Simulation summary

* trigonal IrCu2 [P-3m1, no. 164]: r²SCAN lattice constant a 2.642 Å, lattice constant c 6.307 Å, density 13.90 g/cm³, mean distance to the nearest neighbour 2.553 Å, shortest distance between two atoms 2.508 Å
* trigonal Ta2WN3 [P31m, no. 157], Nb_Ta, site fraction 1/12: r²SCAN lattice constant a 5.188 Å, lattice constant c 2.900 Å, mean distance from the doped site to its 6 nearest neighbours 2.181 Å, change in volume per atom 0.052 %
* CrTi2Te4, (110)-oriented film, approximately 7 Å thick, indexed in the unit cell of the ordered structure: PBEsol lattice constant a 6.743 Å, lattice constant b 7.290 Å, mean distance to the nearest neighbour 2.643 Å, height between the outermost atoms 6.546 Å
* triclinic LiFeO3 [P1, no. 1], Ru_Fe (site 2 of 2), site fraction 1/6: r²SCAN (remark: not the ground state) lattice constant a 4.798 Å, lattice constant b 4.864 Å, lattice constant c 5.111 Å, mean distance from the doped site to its 6 nearest neighbours 1.915 Å, change in volume per atom 2.900 %
* tetragonal Pd3Te4 [I4_1/amd, no. 141], Ni_Pd (4-fold site), site fraction 1/12: r²SCAN lattice constant a 7.910 Å, lattice constant c 11.22 Å, mean distance from the doped site to its 4 nearest neighbours 2.488 Å, change in volume per atom -1.353 %
* monoclinic ordered Mg0.25Cd0.5Zn0.25O [Cm, no. 8], La_Mg (site 1 of 2), site fraction 1/4: r²SCAN lattice constant a 12.40 Å, lattice constant b 3.480 Å, lattice constant c 12.19 Å, mean distance from the doped site to its 4 nearest neighbours 2.307 Å, change in volume per atom 3.590 %
* tetragonal Sr4In2N [I4_1/amd, no. 141], B_N, site fraction 1/4: r²SCAN lattice constant a 5.303 Å, lattice constant c 30.95 Å, mean distance from the doped site to its 6 nearest neighbours 2.753 Å, change in volume per atom 3.406 %
* Ti2CoPd [P4/mmm], Ta substituting for Ti, 1 in 16: r²SCAN (remark: doubtful) lattice constant a 2.882 Å, lattice constant c 6.951 Å, mean distance from the doped site to its 12 nearest neighbours 2.771 Å, change in volume per atom -0.036 %
* LaTaN2O [Fmm2], C substituting for N (4-fold site), 1 in 12: r²SCAN lattice constant a 7.942 Å, lattice constant b 8.203 Å, lattice constant c 8.175 Å, mean distance from the doped site to its 2 nearest neighbours 2.116 Å, change in volume per atom 0.671 %
* monoclinic Ti2HgBr4 [C2/m, no. 12]: PBEsol lattice constant a 19.13 Å, lattice constant b 3.346 Å, lattice constant c 6.098 Å
* cubic TiCr2 [Fd-3m, no. 227], Mn_Ti, site fraction 1/8: r²SCAN lattice constant a 6.806 Å, mean distance from the doped site to its 16 nearest neighbours 2.849 Å, change in volume per atom -0.774 %
* monoclinic ordered In0.75Al0.25P0.5Sb0.5 [Pm, no. 6], Sn_P (next to 1 Al and 3 In), site fraction 1/8: r²SCAN lattice constant a 6.183 Å, lattice constant b 4.280 Å, lattice constant c 8.776 Å, mean distance from the doped site to its 4 nearest neighbours 2.703 Å, change in volume per atom 1.966 %